Crystal  Space group  Case  Theory  Volume [Å³ per atom]
Al2GaN3  I4/mmm, No. 139  +1% uniaxial strain along [100]  revTPSS  8.8